O vacancy with 2 added H atoms near the amorphous La₂O₃/amorphous SiO₂ interface, d_int = 0.5 Å (in a-La₂O₃, from interface #1) / HSE06 (remark: one site in one model; not checked against measurements) / binding energy against dissociation into 2 free H atoms (positive = bound), with charge +1 conserved 5.20 eV
amorphous Ga2O3, Ga atom (bonded to 4 O; 3.12 Å from the defect) at an O vacancy (charge 0; the missing O was bonded to 3 Ga; nearest metals Ga at 1.4 Å, Ga at 1.6 Å, Ga at 2.3 Å, Ga at 3.1 Å and Ga at 3.6 Å) / r²SCAN (remark: not checked against measurements; a learned potential made the glass; with the core hole its sign may differ) / initial-state Ga 1s core-level binding energy shift relative to the Ga average in the defect-free film 0.10 eV / Ga 1s binding energy shift without final-state effects, relative to the same atom in the absence of the defect 0.09 eV
surface reaction AlBrCl₃* → AlCl₃* + Br* on aluminum-terminated D023-ZrAl₃(110) / harmonic transition-state theory on RPBE//rev-vdW-DF2 (remark: no saddle, as the path falls straight to the products; a reactant or product has no intact minimum) / lg(k_rev/s⁻¹) at 300 °C, site-normalised, unit coverages 6.2
stack of α-In2Se3 (fourfold side up), α-In2Se3 (fourfold side down) and α-In2Se3 (fourfold side down) (bottom to top) in AcBbA CbBaC AbBcA stacking, bottom-up stacking notation, uppercase anions / rev-vdW-DF2 (remark: not checked against measurements; rough, as the gap is nearly or fully closed; sensitive to the choice of valence shells) / binding energy per pair of adjacent layers 16.73 meV/Å^2
scission of surface-bound SiCl(CH₃)₃ into surface-bound SiCl(CH₃)₂ and CH₃ on W(110) / harmonic transition-state theory on RPBE//rev-vdW-DF2 (remark: the path may rise further; a lower path, on which other bonds change too, may exist; only an estimate, as no saddle converged; further bonds break past the saddle) / lg(k_rev/s⁻¹) at 300 °C, site-normalised, unit coverages -3.1 / log10 of the reaction probability per gas-surface collision at 300 °C -15.7
monoclinic zirconium dioxide, B_{Zr}, q = -1, B displaced from the lattice site on relaxation, similar to a vacancy–interstitial complex / PBEsol (partly with r2SCAN force constants) + T-matrix (remark: not checked against measurements; the defect's scattering is probably a little low; a charged defect's resonance can depend on the cell's size; the host's anharmonic force constants fit less well than usual) / lowest resonant phonon-scattering frequency, sharp or broad, from the scattering phase shifts 5.7 THz
reaction NiCp(NO)* → Ni(cyclo[CCHCHCHCH])(NO)* + H* on Al/Ni-terminated NiAl(110) precovered with 22.4 Ni per nm², A = 0.94 nm² / harmonic transition-state theory on optB88-vdW//rev-vdW-DF2 (remark: the same calculation in rev-vdW-DF2 missed its lab check on clean surfaces' barriers; the surface itself rearranges; the layer rearranges into a higher form than its reference, and a lower one may exist; an adsorbed state may be short-lived; may be too fast, as any rise to the separated fragments isn't counted) / 200 °C forward rate constant, log10(k/s⁻¹) 4.7 / 300 °C forward rate constant, log10(k/s⁻¹) 6.2 / 400 °C forward rate constant, log10(k/s⁻¹) 7.2
c-silicon, Se_{Si}–S_{Si} pair, charge +1, spin 1/2, about C3v symmetry, nucleus: Si with 4 Si at 2.35 to 2.37 Å, 5.9 Å from the atom with the most spin, mean of 6 alike / r2SCAN on HSE06 geometries (remark: probably depends on the cell's size; sensitive to the k-mesh; the isotropic part lacks core polarization) / isotropic ²⁹Si hyperfine parameter A_iso -10.8 MHz / anisotropic HF interaction constant b for ²⁹Si (defined by A∥ = a + 2b) -0.41 MHz
interstitial Sc in amorphous La₂O₃, q = +3, midgap Fermi level, mean over the most stable site in each supercell / r²SCAN (remark: not checked against measurements; a learned potential made the glass; the glass settled further in some cells) / dissolution energy relative to bulk Sc -6.54 eV / E_sol vs. isolated Sc atom -10.55 eV
AlN(0001), with OH on three in four of the top Al atoms and H2O on the rest, after adsorbing 6.0 HF per nm², 1.00 nm² cell / r2SCAN+rVV10 (remark: a rebuilt layer, which a real surface needn't reach; from a provisional projection; the polar slab has an unscreened field; the starting surface has a lower form) / avg. ICOHP (Al–N back bonds, intact), before modification, surface Al binding 1 added F -5.54 eV / bond-averaged ICOHP for intact back bonds from surface Al with 1 added F to neighboring N, after modification -5.59 eV
polar orthorhombic (Pca21) Hf0.25Zr0.75O2 with Ca on 3.12% of the cation sites and compensating vacancies on 1.56% of the O sites, stress-free, one quasi-random Zr24Hf7CaO63 cell, uniform polarization reversal through the tetragonal structure / r²SCAN (remark: not checked against measurements) / transition-state energy for polarization switching, relative to the initial polar state 38.1 meV per formula unit / energy of the switched state relative to the initial state, with the dopant sites unchanged 15.4 meV per formula unit / spontaneous polarisation along c, taken as half the switched charge 47.0 μC/cm2
Si vacancy with added 3 H near the interface of pseudomorphic Si0.75Ge0.25 on Si(001), 3.4 Å from interface 1 on the Si side / TASK (remark: one site in one model; shallow levels aren't counted) / most stable defect charge state with the Fermi energy at the valence-band maximum of Si₀.₇₅Ge₀.₂₅ 0.00 e / stable charge state at the CBM of Si₀.₇₅Ge₀.₂₅ -1 e